[r²SCAN+rVV10] freestanding (110)-oriented rutile SnO₂ (P42/mnm) film 4 cation layers thick, 2×1 cell, with 2 HCl taken up on each face per 43 Å² cell (remark: the same calculation in HSE06 missed its lab check; sensitive to the arrangement of H; the k-mesh can miss a band edge): ionisation energy (from the bulk band edge, mean of both faces) = 8.17 eV
[ωB97M(2)//PBE0-D3(BJ)] the gas-phase reaction Sc(NMe2)3 → ScH(NMe2)2 + MeN=CH2 (remark: not checked against measurements): reaction enthalpy at 298 K = 194.3 kJ/mol
[PBEsol on rescaled r²SCAN cells] amorphous phase of WSi₂, without spin (remark: not checked against measurements; a learned potential made the glass): density = 9.08 g/cm³
[r²SCAN+rVV10] hydroxylated α-Al2O3(0001), with 15.3 bridging OH per nm², band of the O-Si stretch of SiH2 bonded to Cl and O (one mode per cell) at the reacting site after the step O-H* + SiH2Cl2 → O-SiH2Cl* + HCl, 1.4 nm² cell (remark: the product may have lower forms): mean length of the stretching bonds = 1.612 Å, Cartesian force constant between the bond's two atoms (along the bond) = 29.3 eV/Å², share of the named motion in the band = 76 %
[ωB97X-D3(BJ)] gaseous SiHF3⁻, doublet, anion of: trifluorosilane (remark: the ion is at best metastable): largest F-Si-H angle = 106 degrees
[ωB97X-D3(BJ)] gaseous WHF5: dipole moment = 0.73 D
[r²SCAN on rescaled PBEsol geometries] CoAl (cobalt aluminide) (Pm3̄m), freestanding nanowire (growth direction [111], diameter 0.42 nm), 6 atoms per repeat, as Al3Co3 (remark: not checked against measurements): excess energy over the bulk crystal (0 K) = 1.753 eV/atom, excess energy per nominal surface area (0 K) = 2.62 J/m²
[harmonic transition-state theory on rev-vdW-DF2] scission of SiClF₂* into SiF₂* and Cl* on the (100) face of the δ phase of Ni₂Si terminated by Ni (axes b < a < c) (remark: this method missed its lab check on barriers): log10 of the forward rate constant in s⁻¹ (200 °C) = 8.3, log10 of the forward rate constant in s⁻¹ (300 °C) = 9.1, log10 of the forward rate constant in s⁻¹ (400 °C) = 9.6, log10 of the backward rate constant in s⁻¹ (300 °C, per site at unit coverages) = 9.6